Simulation summary

According to LDA (VWN), Fe2InS2 (#139) has a near-Fermi-level density of states (DOS, window half-width ≈ 0.2 eV) of 0.336 states/eV per atom. According to PBEsol, SrCaSn2O6 (#123) has a computed direct band gap of 2.425 eV. At the MACE-MPA-0+D3(BJ) (machine-learned potential) level, C6H16Cu2N2O12 (#2) shows a lowest Γ-point phonon frequency excluding acoustic modes (imaginary reported as negative) of 59.90 cm⁻¹. According to SOGGA, Ni8PdAuSn2 (#2) (under 7.5 GPa pressure) has a mean atomic volume of 12.1 Å^3/atom. According to BEEF-vdW, Mn3Pd4In (#139) (remark: not the ground state; doubtful: it relaxed to a cell whose proportions differ from the given one's by over 8%) has a near-Fermi-level density of states (DOS, window half-width ≈ 0.2 eV) of 0.459 states/eV per atom, a spin polarization near the Fermi level of -26.69 % and a largest on-site spin moment of 4.078 μ_B. At the r²SCAN level, HfZrZnCuSn4 (Pmm2) shows a mean atomic volume of 20.2 Å^3/atom. At the MEAM (force field) level, Fe3Ni5 (R-3m) (-0.8% biaxial strain in the (0001) plane) shows a mean atomic volume of 11.2 Å^3/atom. At the PBE0 level, Mg2BeCd2HgTe6 (#6) shows a computed electronic band gap of 2.57 eV. At the MACE-MPA-0 (machine-learned potential) level, LaCuGe (#187) (+1.5% biaxial strain in (0001), no Poisson relaxation) shows an E_strain of 4.754 meV/atom and a mean in-plane stress (negative in compression) of 2.199 GPa. According to PET-MAD-S 1.6 (machine-learned potential), NaMg2Zn2Bi3 (#166) has an E_form of -0.25 eV/atom. According to HSE12s, Gd3AlO (P-4m2) (at 3 GPa) has a mean atomic volume of 21.3 Å^3/atom. At the EAM (force field) level, Fe3Pt2 (#164) shows a G_VRH of 44.67 GPa, an E_VRH of 125.1 GPa, a second-order elastic constant C11 of 291.0 GPa, a second-order elastic constant C12 of 186.6 GPa, a second-order elastic constant C13 of 155.4 GPa and a second-order elastic constant C33 of 306.6 GPa. At the PET-MAD-S 1.6 (machine-learned potential) level, Na2CdGeS4 (#31) shows an E_form of -0.95 eV/atom. At the r²SCAN level, Ni6Cu2Zn (#69) shows a mean atomic volume of 10.9 Å^3/atom. At the PBEsol level, MnPt6In (#123) shows an E_form of -0.34 eV/atom. According to HSE06+D3, HfTi2SnS8 (#156) (under 1 GPa pressure) has a computed electronic band gap of 1.15 eV. At the r2SCAN+D3(BJ) level, C6H9N3S2 (#4) shows a minimum first-shell coordination distance d_min of S of 1.674 Å and a longest S–neighbour distance in the first coordination sphere of 1.675 Å. According to HSEsol, Cr3Te2Se2 (#12) (NM calculation) has a computed electronic band gap of 0.00 eV. According to PBEsol, Sc4Bi3Se (Pm-3m) (Immm order with 50% unlike pairs) has a v_L (polycrystal) of 3.999 km s⁻¹, a transverse elastic wave velocity in the polycrystal of 2.241 km s⁻¹ and a Θ_D (elastic) of 254.7 K. According to mBJ, Ca2ScTaO6 (P4/mmm) has a computed direct band gap of 3.373 eV. At the r²SCAN level, Fe2Mn (#12) (remark: doubtful: it includes the strain energy of another functional's geometry) shows an E_form of 0.31 eV/atom. At the SevenNet-0 (machine-learned potential) level, SrMnSi (#129) (remark: without LO-TO splitting) shows an ω_max(Γ) of 342 cm⁻¹. According to r2SCAN+rVV10, LaFe4Al8 (I4/mmm) (-2.25% biaxial strain in the (001) plane, other dimensions held) has a net magnetic moment μ of 0.53 μ_B/atom. According to MACE-MPA-0 (machine-learned potential), CoTl2 (#70) has an E_form of 0.35 eV/atom.